Simulation summary

PBE predicts that BiLiO₆Ti₂ (space group No. 146) (-2% biaxial strain in the (0001) plane) (remark: doubtful) has a reciprocal of the direction-averaged inverse hole effective mass of 1.954 mₑ. RPBE predicts that GeMgO₆SnZn (space group No. 146) (at 6 GPa) has a reciprocal of the direction-averaged inverse hole effective mass of 2.224 mₑ.